Simulation summary

monoclinic ZnRb2PH (P21/m) by r2SCAN+rVV10 -> calculated smallest direct gap 2.24 eV
monoclinic Ga2SrBa2As4 (C2/m) by HSE06 hybrid DFT -> calculated smallest direct gap 0.48 eV, calculated E_gap with SO coupling 0.43 eV, calculated direct band gap with SOC 0.47 eV
monoclinic Na2SrP2S6·8H2O (C2/c) by HSE06 hybrid DFT -> calculated smallest direct gap 4.52 eV, calculated E_gap with SO coupling 4.52 eV
monoclinic C10H14O2 (Cc) by HSE06 hybrid DFT -> calculated smallest direct gap 6.02 eV, calculated E_gap with SO coupling 6.02 eV
Er2OS2 (P21/c) by HSE06 hybrid DFT (remark: 4f levels left out) -> calculated smallest direct gap 3.72 eV
cubic Tl2TeCl6 (Fm-3m) by HSE06 hybrid DFT -> calculated smallest direct gap 3.36 eV, calculated E_gap with SO coupling 2.99 eV, calculated direct band gap with SOC 3.25 eV
monoclinic CuF2·2H2O (C2/m) by HSE06 hybrid DFT -> calculated smallest direct gap 5.28 eV
monoclinic TaLaRa2O6 (C2/m) by HSE06 hybrid DFT -> calculated smallest direct gap 5.04 eV, calculated E_gap with SO coupling 4.98 eV, calculated direct band gap with SOC 5.04 eV